Calculated properties

r2SCAN+rVV10 gives the hydroxylated (0001) surface of wurtzite ZnO with 5.6 nm⁻² bridging OH, after Br-for-OH exchange of 5.5 nm⁻² (surface unit cell of 1.08 nm²) (remark: the polar slab has an unscreened field) a vacuum level offset between the modified and unmodified surfaces (modified minus unmodified), referenced to the bulk-like region of the slab of 2.97 eV.
r2SCAN gives Ru migration by the interstitial mechanism in NbC (space group Fm-3m) a q_Bader(Ru) at the transition state of -0.04 e, a m_Ru at the TS of 0.0 μ_B, a V_rel (saddle point) of 22.7 Å^3, a minimum Ru-C distance at the transition state of 1.93 angstrom and a minimum Ru-Nb distance at the transition state of 2.10 angstrom.
r2SCAN with semicore states gives an O atom (bonded to 2 In, 1 Ga and 1 Zn at 1.89 to 2.30 Å) in low-density amorphous structure of InGaZnO₄ at 4.75 grams per cubic centimetre (defect-free, melt-quenched sample 8) (remark: such values missed their lab check; a learned potential made the glass) a ¹⁷O quadrupolar coupling constant C_Q of -1.86 MHz.
HSE06 on r2SCAN+rVV10 geometries predicts that polar Pca2₁ ZrO₂ with cation-site Y and anion-site F fractions of 6.25% and 3.12% respectively (σ = 0, Zr₃₀Y₂O₆₂F₂ SQS (one configuration), lowest path found for P reversal of 32 f.u., no constraint on the path) (remark: not checked against measurements; its saddle is one of uniform reversal) has an energy barrier to polarisation reversal, ΔE_b of 39.9 meV per formula unit.
optB88-vdW//rev-vdW-DF2 gives the loss of one Cl atom from adsorbed AlCl3 to the Mo(321) surface, leaving AlCl2* and Cl* (remark: the same calculation in rev-vdW-DF2 missed its lab check; it probably has a faster way to split) an activation barrier relative to the adsorbed reactant of 0.15 eV and an apparent activation barrier, referenced to the gas-phase reactant of -3.29 eV.
a mean-field microkinetic model on optB88-vdW//rev-vdW-DF2 (worse than guessing on published processes) gives thermal atomic layer deposition of ruthenium on Ru(10-15) from ruthenium acetylacetonate (Ru(acac)3) and H₂ (doses: 10 Pa for 2 s then 100 Pa for 10 s, with 5 s purges, acac: acetylacetonate) (remark: this model missed its lab check; every site acts as a step edge in the model; the precursor already loosens a ligand as it lands; the model has no sink for the precursor's carbon, so any that stays limits growth; self-limited growth, with solid C favoured) a net Ru gain per ALD cycle at a substrate temperature of 300 °C of 0.23 atoms/nm² and a net Ru gain per ALD cycle at a substrate temperature of 400 °C of 0.18 atoms/nm².
scalar-relativistic CCSD(T) predicts that the hydrogen–tantalum neutral-atom pair in isolation (lowest-energy electronic solution found, vs. two non-interacting atoms) (remark: not checked against measurements; lacks spin-orbit coupling, which matters here) has an energy relative to the separated atoms at R = 0.45 Å of 173.0 eV, an energy relative to the separated atoms at R = 0.5 Å of 127.6 eV, an energy relative to the separated atoms at R = 0.6 Å of 71.40 eV, an energy relative to the separated atoms at R = 0.7 Å of 41.40 eV, an energy relative to the separated atoms at R = 0.8 Å of 24.46 eV and an energy relative to the separated atoms at R = 0.9 Å of 14.36 eV.
r2SCAN + T-matrix and Boltzmann transport gives a Fe substitutional on Hf (FeHf) in m-HfO₂ (defect charge -1, spin moment 5 μ_B, concentration 1·10²⁰ cm⁻³, neglecting scattering by free electrons and holes) (remark: this method missed its lab check on dopants that give free carriers; the defect's scattering is probably a little low; leaves out scattering by the defect's spin or reorientation; the host's anharmonic force constants fit less well than usual) a mean phonon-defect scattering rate τ⁻¹ at a frequency of 1.5 THz of 3.3 ns⁻¹, a mean phonon-defect scattering rate τ⁻¹ at a frequency of 2 THz of 12 ns⁻¹, a mean phonon-defect scattering rate τ⁻¹ at a frequency of 3 THz of 31 ns⁻¹, a mean phonon-defect scattering rate τ⁻¹ at a frequency of 4 THz of 36 ns⁻¹, a mean phonon-defect scattering rate τ⁻¹ at a frequency of 6 THz of 41 ns⁻¹ and a mean phonon-defect scattering rate τ⁻¹ at a frequency of 8 THz of 76 ns⁻¹.
ωB97X-D3(BJ) predicts that gaseous CF3CH2CF3⁻ (doublet, rearranged, anion of: 1,1,1,3,3,3-hexafluoropropane) (remark: the ion is at best metastable) has an E_ZPE of 1.360 eV.
transition-state theory on ωB97M-V//r2SCAN+rVV10 predicts that the reaction CHO2* + H2 → HCOOH + H* at a full inhibitor layer of HCOOH (bound by HCOOH + OH* → CHO2* + H2O; 1.4 per nm²) on methylated a-SiO₂ (SiOCH model) with 2.8 Si-CH₃ and 1.4 OH per nm² (at a gas pressure of 10 Pa, in a 1.45 nm² simulation cell) (remark: r2SCAN+rVV10 missed its lab check on layers' densities and losses; one patch of a glass that a learned potential made; the loss may only thin the layer; the slab may have a lower form) has a log10 of the site-normalised net rate (s⁻¹) at 150 °C, parallel reactions not considered of -21.9, a log10 of the site-normalised net rate (s⁻¹) at 250 °C, parallel reactions not considered of -17.3, a log10 of the site-normalised net rate (s⁻¹) at 350 °C, parallel reactions not considered of -14.2 and a log10 of the site-normalised net rate (s⁻¹) at 450 °C, parallel reactions not considered of -12.0.
HSE06 ΔSCF on r2SCAN+rVV10 geometries gives a surface O atom (bonded to H and 2 Al, and to Al of the adsorbate; donating 2 H bonds to O; 0.1 Å above the adsorbate-free surface's top heavy atom) beside intact adsorbed AlF3 on hydroxylated α-Al₂O₃(0001) slab carrying 15.3 bridging OH groups per square nanometer of surface (adsorbed at an areal density of 0.73/nm²) (remark: its lab check passed, but had no case like this) an O 1s binding energy (referenced to the vacuum level of the adsorbate-free surface, calibrated to one measured line) of 536.98 eV and a binding energy offset of the oxygen 1s photoemission peak from the substrate's own peak of 2.83 eV.
r2SCAN molecular dynamics gives one impact of a neutral 15 eV Ar atom on bare Si(100), with buckled dimers (p(2×2)) (incident along the normal, on a line that passes 1.79 Å from Si at the top and 0.84 Å from Si 1.4 Å below the top, slab at 0 K, depths below the host's highest atom, negative above it) (remark: one trajectory, not a mean) a projectile KE after 1.3 fs of 15.00 eV, a projectile KE after 8.9 fs of 14.90 eV, a projectile KE after 16.6 fs of 14.46 eV, a projectile KE after 24.5 fs of 13.19 eV, a projectile KE after 33 fs of 10.71 eV and a projectile KE after 42.6 fs of 7.76 eV.
binary-encounter-Bethe (BEB) theory on Hartree-Fock orbitals with an ωB97M-V threshold predicts that gaseous V(NH2)3 (name: triamidovanadium) (remark: not checked against measurements; Hartree-Fock's electronic state may differ from DFT's) has a σ_max (total electron-impact ionization) of 11.5 Å² and a peak position of the electron-impact ionization cross section of 79 eV.
ωB97M-V//ωB97X-D3(BJ) predicts that the gas-phase dissociation SnMe3(NEt2)⁺ → SnMe3 + NEt2⁺ (rearranged) (remark: not checked against measurements) has a fragmentation energy at 0 K of 0.90 eV.
CCSD(T)//ωB97X-D3(BJ) gives gaseous Hf(OMe) (name: methoxohafnium) (remark: not checked against measurements; spin-contaminated) an AIE of 6.15 eV.
ωB97M-V/SMD//B3LYP-D4 predicts that the aqueous cleavage of the B-O bond of [B(OH)2F-OSiH3]⁻ (a cluster model of borosilicate glass) by water (helped by H3PO4) (3 further explicit waters, etchant at 1 mol/L, dissociative path) (remark: this method missed its lab check) has a gas-phase electronic contribution to the activation free energy at 25 °C of -6.2 kJ/mol, an implicit solvation contribution to the free energy barrier at 25 °C of 20.8 kJ/mol, a ΔZPE term of the free-energy barrier ΔG‡ at 25 °C of 3.3 kJ/mol, a ΔH_therm contribution to ΔG‡(25 °C) of -4.2 kJ/mol and an entropic contribution (−TΔS‡) to the Gibbs free energy of activation at 25 °C of 12.2 kJ/mol.